With r2SCAN+rVV10, we obtain for C15H10BrClO3S (P-1) a mean Bader charge on carbon atoms of 0.04 e, a mean Bader charge on hydrogen atoms of 0.09 e, a mean Bader charge on oxygen atoms of -1.30 e, a mean Bader charge on sulfur atoms of 2.71 e, a mean Bader charge on bromine atoms of -0.05 e and a mean Bader charge on chlorine atoms of -0.26 e.
Calculations on La5RhZn2 (Pbam) with DFT-r2SCAN yield an ε2^inter(0.5 eV) of 85, an ε2^inter(0.75 eV) of 50, an ε2^inter(1 eV) of 43, an ε2^inter(1.25 eV) of 34, an ε2^inter(1.5 eV) of 29 and an ε2^inter(2 eV) of 19.
Calculations on KBaCrCl6 (P-31c) with r2SCAN+U+rVV10 yield a nearest-neighbour bond length d(Cr–Cl) of 2.37 Å, a nearest-neighbour bond length d(Ba–Cl) of 3.07 Å and a nearest-neighbour bond length d(K–Cl) of 3.08 Å.
Calculations on BaZnSnSb2 (Cmc21) with DFT-HSE06 yield a computed electronic band gap of 0.00 eV.
With r2SCAN+rVV10, we obtain for Tutton's salt (NH4)2Mg(SO4)2·6H2O a nearest-neighbour bond length d(H–O) of 0.98 Å, a nearest-neighbour bond length d(N–H) of 1.03 Å, a nearest-neighbour bond length d(S–O) of 1.48 Å and a nearest-neighbour bond length d(Mg–O) of 2.04 Å.
With r2SCAN+rVV10, we obtain for 1T-NbS2 (P-3m1) an ε2^inter(0.5 eV) of 1.4, an ε2^inter(0.75 eV) of 5.9, an ε2^inter(1 eV) of 12, an ε2^inter(1.25 eV) of 12, an ε2^inter(1.5 eV) of 10 and an ε2^inter(2 eV) of 5.9.
Calculations on CaBi2(O2)(PO4)2 (Fdd2) with r2SCAN shifted to the HSE06 gap yield a direct absorption onset at α = 1 μm⁻¹ of 3.12 eV, a computed blueshift of the absorption onset from the bandgap of 0.01 eV, a direct absorption onset at α = 10 μm⁻¹ of 3.61 eV, an α_direct at λ = 589 nm of 0.00 per μm and an ideal solar conversion efficiency of a 0.5 micron thick PV cell without phonon-assisted absorption of 3.3 %.
With r2SCAN+rVV10, we obtain for C6H4LiNO3 (C2/c) a C11 of 81.1 GPa, a C12 of 18.7 GPa, a C13 of 6.4 GPa, a C22 of 18.3 GPa, a C23 of 11.3 GPa and a C33 of 34.6 GPa.